Crystal  Case  Functional  Remark  Result
model 4 of SiO2 on polar 4H-SiC surfaces  C atom (bonded to 1 F at 1.39 Å and 3 C at 1.55 to 1.64 Å; bonded to the added F; 1.0 Å into the 4H-SiC from the interface at the Si face (0001) of 4H-SiC) at a regular C-C bond with added 2 F (charge 0; 0.4 Å into the 4H-SiC from the interface at the Si face (0001) of 4H-SiC) in a stack  PBEsol ΔSCF on HSE06 geometries  atoms' shifts narrowly missed their lab check; one small model of the interface; a bond of the stack has broken; the named bond stays whole, and another breaks  C 1s core-level shift (CLS) referenced to the same atom in the defect-free cell 1.79 eV; contribution of initial-state effects to the carbon 1s XPS shift compared with the same atom without the defect 1.63 eV; final-state contribution to the C 1s core-level shift relative to the same atom without the defect 0.16 eV
am-SiO2 with a surface F concentration of 4.1 at./nm²  C atom (bonded to H, C and N; one of 2 alike) of intact adsorbed imidazole, coverage 0.69 per nm²  HSE06 ΔSCF on r²SCAN+rVV10 geometries  not checked against measurements; one small patch, and a learned potential made the glass; the surface is metastable, as it has a lower form  core-level C 1s binding-energy shift (relative to C bonded to H, C and N in gaseous imidazole, a mean over 2 such atoms) 1.14 eV
hydroxyl-covered monoclinic HfO2(-111) with OH densities of 2.3 nm⁻² (terminal) and 2.3 nm⁻² (bridging)  C atom (bonded to O and 2 C; one of 2 alike) of intact adsorbed 2,2,6,6-tetramethyl-3,5-heptanedione (enol), coverage 0.57 per nm²  HSE06 ΔSCF on r²SCAN+rVV10 geometries  not checked against measurements; at best metastable, as a reacted form is lower; less sure, as electrons probably drifted into a level that the hole pulls down  core-level C 1s binding-energy shift (relative to C bonded to O and 2 C in gaseous Hthd, a mean over 2 such atoms) 0.21 eV
Si(100)-p(2×2) (clean, buckled dimers)  C atom (bonded to H and 2 C, and to Si of the surface; one of 2 alike) of intact adsorbed benzotriazole, coverage 0.85 per nm²  HSE06 ΔSCF on r²SCAN+rVV10 geometries  not checked against measurements  core-level C 1s binding-energy shift (relative to C bonded to H and 2 C in gaseous benzotriazole, a mean over 2 such atoms) -0.63 eV
Ru(0001) fully covered with fcc-site H  C atom (in a molecule with no bond to the surface; bonded to 3 H and O; 7.3 Å above the adsorbate-free surface's top heavy atom) of intact adsorbed Hf(OMe)4, coverage 0.99 per nm²  PBEsol ΔSCF on r²SCAN+rVV10 geometries  not checked against measurements; the hole is probably overscreened in this small cell; a charge-transfer final state, so the main line may lie higher  core-level C 1s binding-energy shift (relative to C bonded to 3 H and O in gaseous Hf(OMe)4, after adding the adsorbate-free surface's work function) 0.47 eV
bare a-Al2O3 surface  C atom (in C2H5S; bonded to 3 H and C) of reacted EtSH (split into C2H5S (on Al) and H (on O)), coverage 0.90 per nm²  PBEsol ΔSCF on r²SCAN+rVV10 geometries  not checked against measurements; one small patch, and a learned potential made the glass; other products may be lower  C 1s binding energy shift relative to C bonded to 3 H and C in gas-phase ethanethiol -1.18 eV
clean (110) surface of molybdenum  C atom (in C2H6FSi; bonded to 3 H and Si) of reacted SiMe3F (split into C2H6FSi (on Mo) and CH3 (on Mo)), coverage 0.89 per nm²  RPBE ΔSCF on r²SCAN+rVV10 geometries  not checked against measurements; other products may be lower  core-level C 1s binding-energy shift (relative to C bonded to 3 H and Si in gaseous SiMe3F, after adding the adsorbate-free surface's work function) -1.31 eV
bare 4H-SiC(11-20)  C atom (bonded to H and 2 C, and to C of the surface) of intact adsorbed aniline, coverage 0.93 per nm²  PBEsol ΔSCF on r²SCAN+rVV10 geometries  not checked against measurements  core-level C 1s binding-energy shift (relative to C bonded to H and 2 C in gaseous aniline, 1.39 and 1.39 Å from its heavy neighbours) 0.69 eV